Simulation summary

Formula & Symmetry & Case & Functional & Surface energy [J/m2] \\
\hline
HfNb2Mo(111) & Fm-3m & - & r2SCAN & 2.5 \\
Cr3Si-type Zr3Hg(110) & - & - & r2SCAN & 2.0 \\
HoPt7(331) & Fm-3m & - & r2SCAN & 1.8 \\
Li2ReBr6(01-15) & R-3 & - & r2SCAN+rVV10 & 0.2 \\
YCo2Si2(001) & I4/mmm & nonmagnetic calculation & r2SCAN & 1.8 \\
Ru2O5(11-1) & C2/c & - & r2SCAN & 1.1 \\
Ti3PbC2(10-10) & P6_3/mmc & - & r2SCAN & 1.7 \\
B2 YAu(211) & - & - & r2SCAN & 1.1 \\
tetragonal yttrium dicarbide(110) & I4/mmm & - & PBEsol & 0.8 \\
Li4Ti11O24(100) & P1 & - & r2SCAN & 0.7 \\
Chevrel-phase lanthanum molybdenum sulfide(11-20) & - & - & r2SCAN & 0.6 \\
HfTa3Si2(100) & Fmm2 & - & r2SCAN & 2.6 \\
Zn2Ga2O5 & R3m & (11-20) surface & r2SCAN & 1.1 \\
WNi4(231) & I4/m & nonmagnetic calculation & r2SCAN & 2.9 \\
benitoite-type BaSi4O9(10-12) & - & - & r2SCAN & 1.2 \\
TaMnSi(120) & P-62m & - & r2SCAN & 2.7 \\
CoNiGa2 & Fm-3m & (110) surface & r2SCAN & 1.4 \\
ZrCoBi & F-43m & (110) surface, no spin & r2SCAN+rVV10 & 1.8 \\
Zr3Ni2Ge3 & Cmcm & (130) surface, no spin & r2SCAN & 1.7 \\
PbSn3 & P-4m2 & (103) surface & r2SCAN+rVV10 & 0.6 \\
Ag8BiMg16Ga7Te32(103) & I-42m & - & r2SCAN & 0.4 \\
BaAu11Zn(041) & C2/m & - & r2SCAN & 0.9 \\
Co7Si16Bi(111) & Fm-3m & nonmagnetic calculation & r2SCAN & 0.9 \\
TaPt3 & Pmmn & (001) surface & r2SCAN & 1.9 \\